Simulation summary

Crystal	Symmetry	System	Theory	Electron affinity [eV]
zinc metaphosphate (ZnP$_2$O$_6$)	C2/c, no. 15	(001) surface plane, t$_{film}$ = 4.7 Å	GGA-PBE	5.6